Simulation summary

Within HSE, a missing O atom in zircon-type HfSiO₄ (remark: some electrons of v_O(-3) may be the host's own; shallow levels aren't counted) is found to have a lowest stable charge of -3 e.